We ran RPBE on F diffusion along the Σ7 (321)[-111] symmetric tilt grain boundary in fcc Rh (remark: the same calculation in r2SCAN missed its lab check) and found that its substitutional fluorine energy relative to the most stable fluorine state there is 0.00 eV, its ΔE(F_Rh–V_Rh) vs. the lowest-energy F configuration there is 0.28 eV and its relative energy of interstitial F, referenced to the most stable F state there is 0.70 eV.